Simulation summary

Formula; Space group; System; Theory; Remark; Phonon thermal conductivity degradation (T = 300 K) [%]; Additional thermal resistivity at 300 K [m K/kW]
carbon (C); Fd-3m; N in an interstitial position, charge-neutral paramagnetic centers with 1 unpaired electron, N_def = 1×10^20 cm^-3; HSE06 (partly with r²SCAN force constants) + T-matrix and Boltzmann transport; "the same calculation in r2SCAN missed its lab check; leaves out scattering by the defect's spin or reorientation; from a small supercell, whose images affect the defect strongly"; 63; 0.66
indium gallium zinc oxide (ZnInGaO4); R3m; S-for-O substitution, ordered structure, O site coordinated by 1 Ga and 3 Zn, neutral charge state, defect concentration 1×10²⁰ cm⁻³, directionally averaged; r²SCAN + T-matrix and Boltzmann transport; "this method missed its lab check; the real, disordered material conducts heat much less well; probably a little high, from the phonon mesh"; 12; 5.7
4H-SiC; P63mc; Y on C's site, 4H polytype, quasi-cubic (k) C site, charge +2, 1 unpaired electron, Y relaxed off the site, no free-carrier scattering, 1e20 defects/cm³, averaged over directions; r²SCAN + T-matrix and Boltzmann transport; "this method missed its lab check on dopants that give free carriers; the defect's scattering is probably a little low; leaves out scattering by the defect's spin or reorientation"; 74; 6.6